LC-ωPBE run on IrAuF6 in R-3 (remark: doubtful) finished: theoretical bandgap = 6.5 eV
HSE06 run on ordered HfRhSb0.75As0.25 in #215, cell parameters taken from Ti4Rh4Sb3As finished: theoretical bandgap = 1.7 eV
WC run on B2 MnPd in #221, (001) biaxial strain, ε = +1.2% (remark: not the ground state) finished: theoretical bandgap = 0.0 eV [observed: unstrained MnPd (P4/mmm): band gap = 0 eV (metallic, no gap)]
HSE12s+SOC run on CaIrGaSn in #36, under 1 GPa finished: theoretical bandgap = 0.0 eV
r2SCAN+rVV10 run on Hf3Fe4In in #166 finished: theoretical bandgap = 0.0 eV
HSE06 run on C6H18Cr2N12 in R-3, at 1 GPa finished: theoretical bandgap = 4.6 eV
GW (G0W0@r2SCAN) run on ordered Hf0.5Ti0.5O2 in #119 finished: theoretical bandgap = 4.0 eV [observed: Hf0.5Ti0.5O2 (orthorhombic, Pbcn): optical gap = 3.42 eV (film, annealed, indirect allowed transition, XPS Hf:Ti 0.38:0.62, optical absorption)]
HSE06 run on ordered HgSe0.75Te0.25 in #160, (0001) biaxial strain, ε = -2% finished: theoretical bandgap = 0.0 eV
RS-DDH run on LiAgC2N2 in R-3m finished: theoretical bandgap = 3.8 eV
PBEsol run on Fe3In4 in #12, under 12 GPa finished: theoretical bandgap = 0.0 eV
TASK run on C4H10Se in #1, (010) biaxial strain, ε = +1.5% finished: theoretical bandgap = 5.1 eV
LDA run on C6H8P2O4S in #11 finished: theoretical bandgap = 1.4 eV
LC-ωPBE run on Bi2TaNbO8 in P2/c finished: theoretical bandgap = 9.0 eV
HSE06 run on YGaSnSi in #123, cell parameters taken from YGaSiGe finished: theoretical bandgap = 0.0 eV
HSE06 run on Fe2MnNi in #225 finished: theoretical bandgap = 0.0 eV
HSE06 run on Y7Ni2TeSe in #44, [001] axis strained uniaxially by -1% finished: theoretical bandgap = 0.0 eV
vdW-DF-C09 run on KAu2P in #122, (001) biaxial strain, ε = +1.5% finished: theoretical bandgap = 1.1 eV
rVV10 run on COTe in R3m, +2% uniaxial strain along [11-20], other dimensions held finished: theoretical bandgap = 2.5 eV
MN12-L run on ScSiTe3 in #148 finished: theoretical bandgap = 1.1 eV
HSE06 run on Ni2B in #140, [001] axis strained uniaxially by -0.5% finished: theoretical bandgap = 0.0 eV [observed: unstrained Ni2B (I4/mcm): band gap = 0 eV (metallic, no gap)]
GW (G0W0@r2SCAN) run on BaSb3 in P21/c finished: theoretical bandgap = 1.0 eV
GW (G0W0@r2SCAN) run on HfSi3C4 in #38, Pm ordering finished: theoretical bandgap = 1.7 eV
optB88-vdW run on ordered GaP0.75Sb0.25 in #121 finished: theoretical bandgap = 0.9 eV
HSE06 run on ordered Cd0.75Hg0.25Te in #25 finished: theoretical bandgap = 1.1 eV [observed: Cd0.75Hg0.25Te (alloy, F-43m): optical gap = 1.15 eV (film, electrodeposited as x = 0.72, annealed at 300 C with Hg loss, optical absorption)]